DFT results

| Formula | Symmetry | Case | Method | Remark | Result |
|---|---|---|---|---|---|
| Ta2N | P-31m | cadmium-on-tantalum substitution, 1/18 substitution | hybrid DFT (HSE06) | - | density of states N(E) averaged over approximately E_F ± 0.4 eV 0.260 states/eV per atom |
| La3Fe2Cu2Si4 | Immm | - | DFT (PBEsol) | - | density of states N(E) averaged over approximately E_F ± 0.4 eV 0.719 states/eV per atom |
| ZrNb2MoS8 | Pmm2 | - | vdW-DF-C09 | doubtful: a missing or small moment may come from starting with too little spin, or none | density of states N(E) averaged over approximately E_F ± 0.4 eV 0.546 states/eV per atom; largest local magnetic moment (spin contribution) 0.001 μ_B |
| MgNiIn | Pnma | - | rev-vdW-DF2 | - | density of states N(E) averaged over approximately E_F ± 0.4 eV 0.489 states/eV per atom |